homonuclear pair of neutral technetium atoms in isolation, pair energy minus the sum of the isolated-atom energies, lowest state found by scalar-relativistic PBE0 (remark: not checked against measurements) → interaction energy (0.3 Å apart) 10913.5 eV, interaction energy (0.35 Å apart) 7465.7 eV, interaction energy (0.4 Å apart) 5234.6 eV, interaction energy (0.45 Å apart) 3676.5 eV, interaction energy (0.5 Å apart) 2664.7 eV, interaction energy (0.6 Å apart) 1510.0 eV
an isolated pair of neutral Ne and Co atoms, lowest electronic state found, relative to the separate atoms by scalar-relativistic Hartree-Fock (remark: not checked against measurements) → interaction energy (0.15 Å apart) 9280.0 eV, interaction energy (0.2 Å apart) 5266.0 eV, interaction energy (0.25 Å apart) 3295.9 eV, interaction energy (0.3 Å apart) 2224.2 eV, interaction energy (0.35 Å apart) 1527.7 eV, interaction energy (0.4 Å apart) 1045.5 eV
isolated neutral Mo–Cs atom pair, pair energy minus the sum of the isolated-atom energies, lowest state found by scalar-relativistic MP2 (remark: not checked against measurements) → interaction energy (0.8 Å apart) 657.2 eV, interaction energy (0.9 Å apart) 419.9 eV, interaction energy (1 Å apart) 277.5 eV, interaction energy (1.1 Å apart) 185.2 eV, interaction energy (1.2 Å apart) 124.3 eV, interaction energy (1.3 Å apart) 84.28 eV
an isolated pair of neutral Cl and Hf atoms, lowest electronic state found, relative to the separate atoms by scalar-relativistic ωB97M-V (remark: not checked against measurements; lacks spin-orbit coupling, which matters here) → interaction energy (1.6 Å apart) 6.306 eV, interaction energy (1.8 Å apart) -0.927 eV, interaction energy (2 Å apart) -3.997 eV
isolated neutral Ga–Se atom pair, pair energy minus the sum of the isolated-atom energies, lowest state found by scalar-relativistic Hartree-Fock (remark: not checked against measurements) → interaction energy (0.6 Å apart) 937.5 eV, interaction energy (0.7 Å apart) 547.1 eV, interaction energy (0.8 Å apart) 306.7 eV, interaction energy (0.9 Å apart) 179.9 eV, interaction energy (1 Å apart) 110.3 eV, interaction energy (1.1 Å apart) 69.78 eV
isolated neutral K–Pd atom pair, pair energy minus the sum of the isolated-atom energies, lowest state found by scalar-relativistic r2SCAN (remark: not checked against measurements) → interaction energy (1.2 Å apart) 46.66 eV, interaction energy (1.3 Å apart) 29.50 eV, interaction energy (1.4 Å apart) 18.26 eV, interaction energy (1.5 Å apart) 10.94 eV, interaction energy (1.6 Å apart) 6.246 eV, interaction energy (1.8 Å apart) 1.428 eV
isolated neutral N–Hf atom pair, pair energy minus the sum of the isolated-atom energies, lowest state found by scalar-relativistic r2SCAN (remark: not checked against measurements; lacks spin-orbit coupling, which matters here) → interaction energy (0.8 Å apart) 130.6 eV, interaction energy (0.9 Å apart) 73.61 eV, interaction energy (1 Å apart) 40.49 eV, interaction energy (1.1 Å apart) 21.16 eV, interaction energy (1.2 Å apart) 9.578 eV, interaction energy (1.3 Å apart) 2.506 eV
isolated neutral Zn–Tl atom pair, pair energy minus the sum of the isolated-atom energies, lowest state found by scalar-relativistic CCSD(T) (remark: not checked against measurements; lacks spin-orbit coupling, which matters here) → interaction energy (1.1 Å apart) 130.7 eV, interaction energy (1.2 Å apart) 83.16 eV, interaction energy (1.3 Å apart) 53.50 eV, interaction energy (1.4 Å apart) 34.85 eV, interaction energy (1.5 Å apart) 22.76 eV, interaction energy (1.6 Å apart) 14.88 eV
isolated neutral Si–V atom pair, pair energy minus the sum of the isolated-atom energies, lowest state found by scalar-relativistic r2SCAN (remark: not checked against measurements; r2SCAN's free V atom has a configuration that isn't the lowest in CCSD(T)) → interaction energy (1.4 Å apart) 9.408 eV, interaction energy (1.5 Å apart) 5.227 eV, interaction energy (1.6 Å apart) 2.444 eV, interaction energy (1.8 Å apart) -0.600 eV, interaction energy (2 Å apart) -1.774 eV
an isolated pair of neutral C and S atoms, lowest electronic state found, relative to the separate atoms by scalar-relativistic LDA (remark: not checked against measurements) → interaction energy (0.8 Å apart) 61.99 eV, interaction energy (0.9 Å apart) 32.88 eV, interaction energy (1 Å apart) 14.45 eV, interaction energy (1.1 Å apart) 3.354 eV, interaction energy (1.2 Å apart) -3.043 eV, interaction energy (1.3 Å apart) -6.509 eV
isolated neutral As–Cd atom pair, pair energy minus the sum of the isolated-atom energies, lowest state found by scalar-relativistic Hartree-Fock (remark: not checked against measurements) → interaction energy (0.3 Å apart) 9685.8 eV, interaction energy (0.35 Å apart) 6505.5 eV, interaction energy (0.4 Å apart) 4592.9 eV, interaction energy (0.45 Å apart) 3267.5 eV, interaction energy (0.5 Å apart) 2325.7 eV, interaction energy (0.6 Å apart) 1273.4 eV
isolated neutral H–Ta atom pair, pair energy minus the sum of the isolated-atom energies, lowest state found by scalar-relativistic Hartree-Fock (remark: not checked against measurements; lacks spin-orbit coupling, which matters here) → interaction energy (0.45 Å apart) 174.1 eV, interaction energy (0.5 Å apart) 129.0 eV, interaction energy (0.6 Å apart) 73.64 eV, interaction energy (0.7 Å apart) 43.59 eV, interaction energy (0.8 Å apart) 26.56 eV, interaction energy (0.9 Å apart) 16.39 eV
isolated neutral In–I atom pair, pair energy minus the sum of the isolated-atom energies, lowest state found by scalar-relativistic CCSD(T) (remark: not checked against measurements) → interaction energy (1.4 Å apart) 54.48 eV, interaction energy (1.5 Å apart) 36.26 eV, interaction energy (1.6 Å apart) 23.91 eV, interaction energy (1.8 Å apart) 9.383 eV, interaction energy (2 Å apart) 2.229 eV, interaction energy (2.2 Å apart) -1.248 eV
an isolated pair of neutral Al and Se atoms, lowest electronic state found, relative to the separate atoms by scalar-relativistic PBE0 (remark: not checked against measurements) → interaction energy (0.5 Å apart) 899.4 eV, interaction energy (0.7 Å apart) 300.0 eV, interaction energy (0.8 Å apart) 180.4 eV, interaction energy (0.9 Å apart) 114.0 eV, interaction energy (1 Å apart) 74.93 eV, interaction energy (1.1 Å apart) 50.14 eV
isolated neutral Kr–Pd atom pair, pair energy minus the sum of the isolated-atom energies, lowest state found by scalar-relativistic Hartree-Fock (remark: not checked against measurements) → interaction energy (2.2 Å apart) 1.238 eV, interaction energy (2.4 Å apart) 0.616 eV
an isolated pair of neutral He and Ga atoms, lowest electronic state found, relative to the separate atoms by scalar-relativistic CCSD(T) (remark: not checked against measurements) → interaction energy (0.7 Å apart) 52.61 eV, interaction energy (0.8 Å apart) 32.54 eV, interaction energy (0.9 Å apart) 20.42 eV, interaction energy (1 Å apart) 13.08 eV, interaction energy (1.1 Å apart) 8.596 eV, interaction energy (1.2 Å apart) 5.806 eV